Within r²SCAN molecular dynamics, the recoil ejection of F from the surface of Si(100)-(2×1), with one H on each dimer atom, then modified (H replaced by F: 1.7 per nm²) (kick along the outward normal to the F atom, which has 1 F-Si bond to the surface and is outermost, 1.18 nm² cell at 0 K) (remark: this method missed its lab check on differences between elements' cohesive energies; from the kinematics of one elastic head-on hit from behind, so not a sputtering threshold) is found to have a minimum He ion energy to give the threshold recoil of 11.6 eV, a minimum Ne ion energy to give the threshold recoil of 6.66 eV, a minimum Ar ion energy to give the threshold recoil of 7.61 eV, a minimum Kr ion energy to give the threshold recoil of 11.0 eV, a minimum Xe ion energy to give the threshold recoil of 15.1 eV and a minimum electron energy to give the threshold recoil of 54.7 keV.